1. monoclinic ZrSnSe4 (C2/m, no. 12), 2D sheet, 1 layer: r2SCAN+D3(BJ) (remark: doubtful) vacuum work function 6.2 eV
2. monoclinic SrTaF7 (0 1 0) (P21/m, no. 11), 14.4 Å film: GGA-PBEsol calculated energy gap 5.3 eV
3. beta-Cu3V2O8, Bi replacing Cu (site 1 of 2), 1 in 6: PBE0-1/3 (remark: not the ground state) calculated energy gap between occupied and unoccupied states 0.000 eV, total spin moment ms of the cell 4 μB, largest atomic spin magnetic moment 0.737 μB
4. tetragonal RhPd5 (P4/mmm, no. 123): LDA D(E) averaged from about 0.2 eV below to about 0.2 eV above EF 2.046 states/eV per atom
5. orthorhombic RbNa2Bi (0 1 0) (Pmmn, no. 59), 10.8 Å film: vdW-DF IP 2.3 eV
6. monoclinic MgPbBr4 (P2/m, no. 10): MS0 calculated maximum bandgap in the neighbourhood of the Fermi energy 3.296 eV, calculated energy gap between occupied and unoccupied states 3.296 eV
7. orthorhombic MnFe5Pd2 (Cmmm, no. 65), Cd replacing Pd, 1 in 8: GGA-PBEsol D(E) averaged from about 0.4 eV below to about 0.4 eV above EF 0.945 states/eV per atom, spin polarization P close to the Fermi level -35.85 %, total spin moment ms of the cell 69.54 μB, largest atomic spin magnetic moment 3.381 μB
8. cubic Co3PtAl4 (Im-3m, no. 229): GGA-PBEsol cell volume per atom 12 Å^3/atom
9. BaSr2Mg (C2/m), Cd substituting for Mg, 1 in 8: r²SCAN (remark: doubtful: it includes the strain energy of another functional's geometry) energy of substitution -0.6 eV
10. monoclinic CdSbP (C2, no. 5), Sn replacing Sb, 1 in 8: LDA (remark: doubtful: it includes the strain energy of another functional's geometry) energy of substitution 0.6 eV
11. monoclinic Co3Si4 (C2/m, no. 12): HSE calculated energy gap 0.0 eV
12. monoclinic FePd3Au (0 0 1) (C2/c, no. 15), 4.5 Å film: r²SCAN D(E) averaged from about 0.2 eV below to about 0.2 eV above EF 0.618 states/eV per atom, spin polarization P close to the Fermi level -53.62 %, largest atomic spin magnetic moment 3.611 μB